Simulation summary

indium monotelluride [P6₃/mmc], -2.4% biaxial strain in the (0001) plane
functional: PBE+D3(BJ)
a-axis length: 4.206 Å
c-axis lattice parameter: 17.78 Å
ρ: 5.910 g/cm³
average nearest-neighbor distance ⟨dNN⟩: 2.807 Å
shortest In–neighbor distance in the first coordination shell: 2.778 Å
longest In bond length in the first coordination shell: 2.836 Å
observed: unstrained InTe (I4/mcm): density = 6.29 g/cm³ (298 K)

MnTi3O4F6 [Fm-3m]
functional: PBE+U
a-axis length: 10.32 Å